Computed values

crystal  space group  case  theory  result
PtCoWTi  No. 47  -  rev-vdW-DF2  mean density of states in a window of roughly ±0.4 eV centred on E_F 0.897 states/eV per atom
Au4Ca4Sb3As  No. 44  -  HSE  computed band gap 0.00 eV
In2RuZr6  No. 189  -  GGA-PBEsol  computed band gap 0.00 eV
Ga2Cu2STe3  No. 5  -  r²SCAN  average distance d_avg from Ga to the 4 nearest atoms 2.563 Å
Ga4N2PAs  No. 160  lattice fixed to that of Al4N2PAs  r2SCAN+SOC  mean density of states in a window of roughly ±0.2 eV centred on E_F 0.057 states/eV per atom
Fe2LiSiP  No. 107  -  SevenNet-l3i5 (machine-learned potential)  bulk modulus 153 GPa
Sc2Cu2S2TeSe  Cm  -  HSE  average volume per atom 21.1 Å^3/atom
Li2GeS3  No. 9  -  GGA-PBEsol  average nearest-neighbor distance at the 4-coordinate Li site 2.423 Å